Relaxed structures from a DFT study of a (100) superlattice of anatase TiO2 and ZrO2; 3 and 1 cation planes in turn, stress-free

They can include metastable forms, forms that only their symmetry keeps from distorting, and reference structures, such as a clean host or a free molecule. Many lattices were held, and may come from another functional. Learned potentials proposed many of the starting structures, and made any amorphous part.

A crystal, started in the anatase structure (Ti3ZrO8), relaxed in PBEsol with the lattice free:
{"group": "P2_1/m", "cell": {"a": 7.628, "b": 3.82, "c": 9.906, "beta": 91.22}, "sites": [["O", "2e", 0.0044, 0.25, 0.1548], ["O", "2e", 0.0417, 0.75, 0.4233], ["O", "2e", 0.2507, 0.25, 0.9186], ["O", "2e", 0.2538, 0.75, 0.6799], ["O", "2e", 0.2567, 0.75, 0.0793], ["O", "2e", 0.2708, 0.25, 0.317], ["O", "2e", 0.4886, 0.25, 0.5764], ["O", "2e", 0.4965, 0.75, 0.8402], ["Ti", "2e", 0.2522, 0.25, 0.1163], ["Ti", "2e", 0.2591, 0.75, 0.8817], ["Ti", "2e", 0.493, 0.75, 0.6255], ["Zr", "2e", 0.0096, 0.25, 0.3651]]}

A crystal, started in the anatase structure (Ti3ZrO8), relaxed in r2SCAN+rVV10 with the lattice free:
{"group": "P2_1/m", "cell": {"a": 7.636, "b": 3.827, "c": 9.895, "beta": 91.27}, "sites": [["O", "2e", 0.0042, 0.25, 0.154], ["O", "2e", 0.0406, 0.75, 0.4227], ["O", "2e", 0.2511, 0.25, 0.9183], ["O", "2e", 0.254, 0.75, 0.6797], ["O", "2e", 0.2566, 0.75, 0.0796], ["O", "2e", 0.2712, 0.25, 0.3172], ["O", "2e", 0.4888, 0.25, 0.5767], ["O", "2e", 0.4965, 0.75, 0.841], ["Ti", "2e", 0.253, 0.25, 0.1162], ["Ti", "2e", 0.2588, 0.75, 0.8819], ["Ti", "2e", 0.493, 0.75, 0.6255], ["Zr", "2e", 0.0097, 0.25, 0.3649]]}

A crystal, started in the anatase structure (Ti3ZrO8), relaxed in LDA with the lattice free:
{"group": "P2_1/m", "cell": {"a": 7.57, "b": 3.783, "c": 9.837, "beta": 91.33}, "sites": [["O", "2e", 0.0043, 0.25, 0.1546], ["O", "2e", 0.0477, 0.75, 0.4247], ["O", "2e", 0.2508, 0.25, 0.9188], ["O", "2e", 0.2522, 0.75, 0.6803], ["O", "2e", 0.2569, 0.75, 0.0799], ["O", "2e", 0.2722, 0.25, 0.3168], ["O", "2e", 0.4867, 0.25, 0.5766], ["O", "2e", 0.495, 0.75, 0.8396], ["Ti", "2e", 0.2534, 0.75, 0.8819], ["Ti", "2e", 0.2576, 0.25, 0.1171], ["Ti", "2e", 0.4912, 0.75, 0.6259], ["Zr", "2e", 0.0114, 0.25, 0.3653]]}
